DFT results

According to r2SCAN+rVV10, Ti2SiS5 in No. 2 (remark: the magnetic order is undecided) has a site magnetic moment (max.) of 0.41 μB, a magnetization of 0.07 T, an absolute value of the spin polarization at EF of 85 % and a magnetic energy difference ΔE = E_other − EFM (lowest-energy other order) of 0.0 meV per magnetic atom.